With HSE06 on r²SCAN geometries, we obtain for an O atom (bonded to 1 Ga and 3 Zn; 2.85 Å from the defect) at an O vacancy (charge +2; the missing O was bonded to 3 In and 1 Ga; nearest metals In at 2.2 Å, Ga at 2.4 Å, In at 2.4 Å, In at 2.6 Å and Ga at 3.4 Å) in InGaZnO₄ in the amorphous phase (remark: such values missed their lab check; a learned potential made the glass) a quadrupole coupling C_Q of ¹⁷O of -4.56 MHz.
With HSE06+rVV10 on r²SCAN+rVV10 geometries, we obtain for Ga/1H-WS₂ free-standing monolayer with one S2 double vacancy, both S atoms of a column removed (one Ga atom) (remark: not checked against measurements) a barrier to pass through the sheet from where it lands of 3.51 eV.
Calculations on NH₃ adsorbed on the Mo(110) surface precovered with 8.9 × 10^14 Cl atoms/cm² (cell cross-section 1.12 nm^2) with r²SCAN+rVV10//rev-vdW-DF2 (remark: the same calculation in rev-vdW-DF2 missed its lab check on clean surfaces; the layer rearranges into a higher form than its reference, and a lower one may exist) yield an adsorption energy (negative if bound) of -0.36 eV and a change in adsorption energy from the clean surface (positive if weaker) of 0.86 eV.
With DD-r²SCAN, we obtain for Vac_C in 4H-SiC (most stable configuration of each charge state) (remark: not checked against measurements) a transition level above valence band (+1/0) of 1.99 eV, a pressure coefficient of the transition level's height above the valence band (+1/0) of -5 meV/GPa and a pressure coefficient of the transition level's depth below the conduction band (+1/0) of 8 meV/GPa.
With ωB97M-V/C-PCM//B3LYP-D4, we obtain for the transformation of Si(OH)₂(OSiH₃)(CH₂CH₃) plus H₂O into Si(OH)₃(CH₂CH₃) plus SiH₃(OH) under aqueous conditions (non-ionized species at 1 mol·L⁻¹ in pure water, solvent not modeled explicitly) (remark: checked against only a few measurements) a Gibbs energy of reaction at 25 °C of 7.5 kJ/mol.
With DFT (LDA), we obtain for ZrO₂ (Pca2₁) (ε_xx = ε_yy = +1% referred to the polar phase's (111) plane, this phase's own lowest-energy orientation) (remark: not checked against measurements) a shortest edge of the pseudocubic cell of 5.035 Å, a middle edge of the pseudocubic cell of 5.046 Å and a longest edge of the pseudocubic cell of 5.237 Å.
Calculations on the Oᵢ–Oᵢ center in β-Si₃N₄ in P6₃/m (charge -1, spin 1/2, about C1 symmetry, nucleus: Si with 1 O at 1.59 Å and 3 N at 1.69 to 1.71 Å, 1.71 Å from the atom with the most spin) with PBEsol on HSE06 geometries (remark: the isotropic part lacks core polarization) yield an isotropic ²⁹Si hyperfine coupling a of 12.9 MHz and an axial ²⁹Si hyperfine coupling b (A∥ = a + 2b) of -2.16 MHz.
With r²SCAN+rVV10, we obtain for an antiparallel bilayer of SnS2 on H-MoTe2 midway between AbA BaC and AbA CbA stacking (sites lettered from the bottom, anions in capitals, strained to a common lattice) (remark: not checked against measurements) an energy relative to AbA BaC stacking of 22.89 meV per unit cell, an interlayer spacing between the facing atomic planes of 3.423 Å and an electrostatic potential step (vacuum above minus below) of -80.5 mV.
With HSE06 (relaxed in HSE06), we obtain for H interstitial in 2:1:1 (In:Ga:Zn) amorphous In-Ga-Zn oxide (171-atom model no. 3, E_F = E_CBM, chemical potential from ½H₂) (remark: a learned potential made the glass; not checked against measurements) a formation energy at the most stable site (charge +1) of -1.29 eV, a formation energy at the most stable site (charge -1, counting only the hydride at -1) of 0.75 eV and a formation energy at the most stable site (charge -1, as a hydroxyl beside two trapped electrons) of 0.36 eV.
Calculations on amorphous oxide of indium, gallium and zinc, metal atomic ratio 1:4:1 with TASK (remark: a learned potential made the glass; this method's gaps are too narrow, to judge by measurements; larger cells give narrower gaps) yield a computed gap with tail states of 2.87 eV.
Calculations on Cᵢ in α-quartz SiO₂ in P3₂21 (M_tot = 1 μ_B at q = -1, M_tot = 0 μ_B at q = -2) with HSE06 + one-dimensional multiphonon theory (remark: the repulsion is overstated; depends on where the coupling is taken; such values missed their lab check badly, and real capture can be far faster) yield a direct multiphonon capture cross-section at 300 K (electron capture at charge -1) of 6.2e-21 cm², a direct multiphonon capture cross-section at 150 K (electron capture at charge -1) of 2.6e-22 cm², a direct multiphonon capture cross-section at 450 K (electron capture at charge -1) of 2.7e-20 cm², a direct multiphonon capture coefficient at 300 K (electron capture at charge -1) of 1e-13 cm³/s and an activation energy of the capture cross-section near 300 K (electron capture at charge -1) of 0.10 eV.
Calculations on the gas-phase reaction La(iPr-fmd)3 + H2O → La(OH)(iPr-fmd)2 + HiPr-fmd (iPr-fmd: N,N'-diisopropylformamidinato) with transition-state theory on ωB97M(2)//PBE0-D3(BJ) (remark: not checked against measurements; the saddle lies below the separated products; the reactants first form a complex; the barrier from the reactants' complex may be much higher) yield a log10 of the rate per molecule in s⁻¹ under 100 Pa of the co-reactant (300 °C) of 6.8 and a log10 of the rate per molecule in s⁻¹ under 100 Pa of the co-reactant (400 °C) of 6.1.
With ωB97M-V without VV10//ωB97X-D3(BJ), we obtain for gaseous SnMe3(Me-amd) (name: (N,N'-dimethylacetamidinato)trimethyltin) a dipole moment of 1.71 D.
Calculations on an isolated neutral Si–Mo atom pair (lowest-energy electronic state found) with scalar-relativistic r²SCAN yield a highest occupied orbital energy (1.8 Å apart) of -4.62 eV, a highest occupied orbital energy (2 Å apart) of -4.85 eV and a highest occupied orbital energy (2.2 Å apart) of -4.80 eV.
Calculations on a pseudomorphic W film on the bare ZrN(100) surface with rev-vdW-DF2 (remark: the same calculation in r2SCAN+rVV10 missed its lab check on wetting) yield an energy per atom to add monolayer 1 from the unstrained bulk metal (negative if it wets) of 2.62 eV, an energy per atom to add monolayer 2 from the unstrained bulk metal of -1.05 eV, an energy per atom to add monolayer 3 from the unstrained bulk metal of 0.47 eV, a change in surface energy from the first monolayer, against the bulk metal of 4.01 J/m² and a binding energy per atom of the first monolayer against free atoms (positive if bound) of 6.11 eV.
With LAK on r²SCAN+rVV10 geometries, we obtain for As-substituted 2H-MoSe₂ (P63/mmc, 6.25% of the Se sublattice, 2.0×10²¹ dopants/cm³) (layered bulk crystal, periodic neutral dopants, pristine r2SCAN+rVV10 cell, no SOC) (remark: not checked against measurements) a shift on doping of the lowest level into which the valence band edge splits of -0.522 eV, a spectral weight of the lowest level into which the valence band edge splits of 16 %, a shift on doping of the second-lowest level into which the valence band edge splits of 0.283 eV and a spectral weight of the second-lowest level into which the valence band edge splits of 80 %.